Computed values

Task: estimate the r2SCAN result for MgCoSb (R-3m).
Answer: ρλ product along the least favorable axis 23.8 ×10⁻¹⁶ Ω m²

Q: What does r2SCAN give for BaSiN2 (Cmce)?
A: The electron effective mass along the c axis is 0.80 m0, the effective mass of electrons along the crystallographic a axis is 1.1 m0 and the b-axis electron effective mass is 1.1 m0.